When SrPuO4 (space group R-3m) is calculated with r²SCAN, the largest single-site spin moment (m_max) is 2.236 μ_B.

When a Cl_S center (site 1 of 3) in a sheet of Zr2S3Se (1 in 18) is calculated with PBEsol, the calculated widest gap in the density of states around E_F is 0.749 eV and the calculated energy separation between the highest filled and lowest empty states is 0.000 eV.

We ran TASK on the (100) surface of Hg3STe2 (space group I-4m2) (6.7 Å film) and found that its calculated band gap E_g is 0.97 eV.

We ran r²SCAN on VInO3 (space group R3c) and found that its largest single-site spin moment (m_max) is 1.863 μ_B and its mixing energy relative to In2O3 and V2O3 in the R-3c structure is 52.06 meV/atom.